DFT results

* ($\bar{1}$11) surface of HfF$_4$, reaction Hf* + 4 F* + 2 Hacac(g) → Hf vacancy + HfF2(acac)2(g) + 2 HF(g) at a top Hf atom (originally bonded to 6 F), 1.78 nm² cell: r2SCAN+rVV10 (remark: this method missed its lab check on which materials etch) overall reaction energy per atom removed 2.38 eV
* (010) surface of YF$_3$, reaction Y* + 3 F* + 2 HI(g) → Y vacancy + YFI2(g) + 2 HF(g) at a top Y atom (originally bonded to 8 F), 1.66 nm² cell: rev-vdW-DF2//r2SCAN+rVV10 (remark: r2SCAN+rVV10 missed its lab check on which materials etch) overall reaction energy per atom removed 5.91 eV
* F-covered bixbyite Y$_2$O$_3$(111) with 3.1 F atoms per nm², reaction Y* + 3 F* + 2 Si(CH3)3(OCH3)(g) → Y vacancy + YF(OCH3)2(g) + 2 SiF(CH3)3(g) at a top Y atom (originally bonded to 3 O and 3 F), 1.94 nm² cell: HSE06-D3(BJ)//r2SCAN+rVV10 (remark: r2SCAN+rVV10 missed its lab check on which materials etch) overall reaction energy per atom removed 8.60 eV
* β-ZrF4(100) with one added ZrF4 unit, reaction Zr* + 4 F* + 2 H2O(g) → ZrF2(OH)2(g) + 2 HF(g) at the added Zr atom (originally bonded to 6 F), 1.54 nm² cell: RPBE//r2SCAN+rVV10 (remark: r2SCAN+rVV10 missed its lab check on which materials etch) overall reaction energy per atom removed 0.96 eV
* α-AlF$_3$(01$\bar{1}$2) at the hexacoordinated surface site, reaction Al* + 3 F* + 2 Hacac(g) → Al vacancy + AlF(acac)2(g) + 2 HF(g) at a top Al atom (originally bonded to 6 F), 1.92 nm² cell: HSE06-D3(BJ)//r2SCAN+rVV10 (remark: r2SCAN+rVV10 missed its lab check on which materials etch) overall reaction energy per atom removed 4.20 eV
* bulk solid MgF$_2$ in P42/mnm, etch reaction MgF2(s) + Hdmae(g) → MgF(dmae)(g) + HF(g) (dmae = 2-dimethylaminoethoxide): r2SCAN+rVV10 overall reaction energy per atom removed 4.19 eV
* fluorinated monoclinic HfO2(-111), with 18.3 F per nm², reaction Hf* + 4 F* + 3 Hhfac(g) → Hf vacancy + HfF(hfac)3(g) + 3 HF(g) at a top Hf atom (originally bonded to 6 F; already out on the surface, 6.3 Å from its lattice site), in a rebuilt form of the surface, 1.31 nm² cell: RPBE//r2SCAN+rVV10 (remark: r2SCAN+rVV10 missed its lab check on which materials etch; the surface has many rebuilt forms, and lower ones may exist; the surface is metastable, as it has a lower form) overall reaction energy per atom removed 1.72 eV
* bulk GaF3 in R-3c, etch reaction GaF3(s) + 2 PEt3(g) → GaF3(PEt3)2(g): ωB97M-V//r2SCAN+rVV10 (remark: only r2SCAN+rVV10 has a lab check's verdict) overall reaction energy per atom removed 0.18 eV
* bulk solid CrF$_3$ in R-3c, etch reaction CrF3(s) + 2 HCl(g) → CrFCl2(g) + 2 HF(g): HSE06-D3(BJ)//r2SCAN+rVV10 (remark: only r2SCAN+rVV10 has a lab check's verdict) overall reaction energy per atom removed 3.02 eV
* bulk solid SrF$_2$ in Fm-3m, etch reaction SrF2(s) + 2 PEt3(g) → SrF2(PEt3)2(g): HSE06-D3(BJ)//r2SCAN+rVV10 (remark: only r2SCAN+rVV10 has a lab check's verdict) overall reaction energy per atom removed 2.92 eV
* (101) facet of anatase TiO$_2$, fluorinated with 10.3 F per nm², reaction Ti* + 4 F* + Ga(NMe2)3(g) → Ti vacancy + TiF3(NMe2)(g) + GaF(NMe2)2(g) at a top Ti atom (originally bonded to 4 O and 2 F), 1.16 nm² cell: RPBE//r2SCAN+rVV10 (remark: r2SCAN+rVV10 missed its lab check on which materials etch) overall reaction energy per atom removed 1.16 eV
* bulk LaF3 in P-3c1, etch reaction LaF3(s) + 2 CF3COOH(g) → LaF(CF3COO)2(g) + 2 HF(g): r2SCAN+rVV10 overall reaction energy per atom removed 4.18 eV